Calculated properties

LiTa2Se4 (space group Pnnm) | r2SCAN+rVV10 | total magnetic moment per atom 0.00 Bohr magnetons per atom
Zn3WN4 (space group Pmn21) | G0W0 from r2SCAN (with r2SCAN's spin-orbit coupling added) | calculated direct bandgap E$_g$,dir (G0W0 with SOC) 4.00 eV | calculated difference between the direct and fundamental band gaps (G0W0+SOC) 0.22 eV
Ca3HgO4 (space group Pmmn) | HSE06 | calculated smallest direct band-gap energy E$_g$,dir 2.98 eV | calculated density 4.87 g cm⁻³ | decomposition energy (negative if stable) 140 meV/atom
Bi3GaO6 (space group Cmc21) | r2SCANh | total magnetic moment per atom 0.00 Bohr magnetons per atom
MnSc$_4$Se$_7$ (manganese scandium selenide) (space group #8) | r²SCAN | compression modulus 72 GPa
Hf$_4$NbN$_4$ (hafnium niobium nitride) (space group #87), (310)-oriented surface | r²SCAN | surface energy per unit area 1.82 J/m²
intermetallic Mg$_2$Au(112) slab (space group #140) | r²SCAN | work function Φ 3.83 eV
Ba$_5$Bi$_3$O (barium bismuth oxide) (space group #140) | r2SCAN+rVV10 | shear modulus G 20 GPa | Young's modulus of elasticity 49 GPa
Mg$_2$CdZnO$_4$ (magnesium cadmium zinc oxide) (space group #31) | r²SCAN | shear modulus G 38 GPa | Young's modulus of elasticity 104 GPa
MgCdZn$_2$S$_4$ (magnesium cadmium zinc sulfide) (space group #82), bands: hse06, direction: fastest, kelvin: 300, field: 100, length: 50 | ensemble Monte Carlo (on r2SCAN's valleys corrected by HSE06) | average electron velocity over the first 50 nm at 100 kV/cm 1.87 10⁷ cm/s | MC-simulated electron mobility μ$_n$ along the applied field 390 cm²/Vs
intermetallic Fe$_5$Ir$_3$ (space group #123) | r²SCAN | mean atomic volume 13.2 Å3/atom
CaSnO$_3$ (calcium tin oxide) (space group #62) | Boltzmann equation in the hybrid HSE06 | off-diagonal fraction κ$_{OD}$/κ$_L$ at room temperature from phonon Boltzmann transport at the HSE06 level 8.14 % | κ$_L$,max/κ$_L$,min at room temperature (HSE06, BTE) 1.11 | phonon thermal conductivity κ$_{ph}$ at room temperature in the direction of poorest heat conduction, calculated with HSE06 6.27 W/m·K | average phonon linewidth-to-frequency ratio at room temperature from the Boltzmann transport equation with HSE06 2.06 % | direction-averaged lattice thermal conductivity κ$_{lat}$ at room temperature from the HSE06 phonon BTE 6.67 W/m·K; vs expt.: thermal conductivity 0.0333 W/(cm K), or 3.33 W/(m K) (ceramic, 338.6 K, sample density 5.08 g/cm3, water absorption 0.57%, longitudinal heat flow)
Ca$_3$BN$_3$ (space group #123) | HSE06 | calculated band gap 1.33 eV
Nd2NiSb4 (space group P-4m2) | phonons alone in r2SCAN, at 300 K | electron mean free path λ at room temperature (r2SCAN) 6.5 nm
Hf$_2$ZrSnN (hafnium zirconium tin nitride) (space group #63) | the Boltzmann equation for a metal (on r2SCAN's electron-phonon coupling, with PBEsol's spin-orbit correction) | conduction-electron mean free path at room temperature calculated with r2SCAN plus any correction for spin-orbit interaction 4.5 nm | ρ$_{ph}$(300 K) 45.23 μΩ cm | electrical resistivity of a square nanowire 8 nm wide at room temperature (r2SCAN, with any SOC correction) 29.7 μΩ cm | Drude momentum relaxation time of electrons at room temperature in r2SCAN, with any spin-orbit coupling correction included 9.8 fs | resistivity anisotropy ρ$_{max}$/ρ$_{min}$ (r2SCAN, with any spin-orbit correction) 5.16 | electrical resistivity due to phonon scattering at room temperature in the direction of highest conductivity (r²SCAN plus any spin-orbit coupling correction) 22.49 μΩ cm
CuHg2BSe4 (space group I-42m) | r2SCAN+rVV10 | calculated band gap 0.17 eV
CuCd(AsO4)(OH) (space group Pnma) | r2SCAN+U | calculated band gap 2.16 eV
Sr2Ag5Cd5 (space group Pmmm), (011) surface | r²SCAN | surface energy per unit area 0.72 J/m²
MgZn$_4$Se$_5$ (magnesium zinc selenide) (space group #82), temperature: 900, bands: hse06, carriers: electrons, doping: 19 | perturbation theory (r2SCAN) | high-frequency dielectric constant ε$_∞$ used in the AMSET calculation 5.9
Pb2GeO4 (space group P42/mbc) | r²SCAN | static k value 14.7
NpRu2Si2 (space group I4/mmm) | r²SCAN | shear modulus G 86 GPa | Young's modulus of elasticity 216 GPa
Ca$_6$Fe$_7$V$_3$O$_{24}$ (calcium iron vanadium oxide) (space group #220) | r2SCAN+U | compression modulus 121 GPa
MgSi$_2$ (magnesium silicide) (space group #212), (310)-oriented surface | r²SCAN | work function Φ 3.83 eV
Zn$_2$Sn$_2$Sb$_3$As (space group #5) | r2SCAN+rVV10 | calculated smallest direct band-gap energy E$_g$,dir 0.14 eV
ScTe$_2$ (scandium telluride) (space group #62), temperature: 300 | Boltzmann equation in r2SCAN+U+rVV10 | average lattice thermal conductivity at room temperature (dispersion-corrected r2SCAN+U) 2.1 W/m·K | r2SCAN+U BTE phonon thermal conductivity κ$_{ph}$ in the direction of poorest heat conduction at room temperature 1.39 W/m·K | κ$_L$,max/κ$_L$,min at room temperature from the r²SCAN+U phonon BTE 2.45 | mean relative phonon linewidth at room temperature (BTE, r2SCAN+U) 1.75 % | wave-like tunneling fraction of the lattice thermal conductivity at room temperature from the Boltzmann transport equation with r2SCAN+U 5.55 %
Ga$_2$S$_5$ (gallium sulfide) (space group #12) | HSE06 | calculated smallest direct band-gap energy E$_g$,dir 2.51 eV | calculated band-gap energy (incl. SOC) 2.08 eV
tetragonal SrSnO$_3$ (space group #140) | r2SCAN with the gap of HSE06, with independent particles | maximum principal index of refraction at λ = 450 nm 1.99
intermetallic ScReAl (space group #74) | r²SCAN | shear modulus G 78 GPa | Young's modulus of elasticity 201 GPa
AlSiTe (space group #166), temperature: 300, mass of: Al, mass: 127.6 | Boltzmann equation in r2SCAN+rVV10, with Al's mass set to 127.6 | off-diagonal share of the phonon thermal conductivity at room temperature from r2SCAN Boltzmann transport with one atomic species assigned a different mass 0.27 % | Γ$_{4ph}$/Γ$_{total}$ of heat-carrying phonons at room temperature (r2SCAN, BTE, mass of one element changed) 20.1 % | mean free path above which phonons carry half of the heat at room temperature (Boltzmann transport equation, r²SCAN, altered mass for one element) 175.8 nm | lattice thermal conductivity along the a axis at room temperature from the Boltzmann transport equation in r2SCAN with the atomic mass of one element changed 31.41 W/m·K | phonon thermal conductivity along the b axis at room temperature from r²SCAN Boltzmann transport calculations with the mass of one atomic species modified 31.41 W/m·K | lattice thermal conductivity along the c axis at room temperature (BTE, r2SCAN, one element's mass modified) 2.01 W/m·K
La$_3$Sb$_5$O$_{12}$ (space group #217), temperature: 300, grain: 20 | r²SCAN | κ$_L$,c(300 K) from DFT (r2SCAN) + phonon BTE 1.69 W/m·K
KBaBO$_3$ (space group #12) | HSE06, on the structure from r2SCAN, of the electrons alone, at long wavelengths | Δn (HSE06) 0.062 | n (HSE06) 1.690
ScRhSi$_2$ (scandium rhodium silicide) (space group #62) | r²SCAN | total magnetic moment per atom 0.00 Bohr magnetons per atom